Compound & Space group & System & Method & Remark & Density of states within about 0.2 eV of the Fermi level [states/eV per atom] \\
\hline
V3S4Se2 & P-3m1 & +1.5% uniaxial strain along [11-20], other dimensions held & PBE+D2 & doubtful & 0.741 \\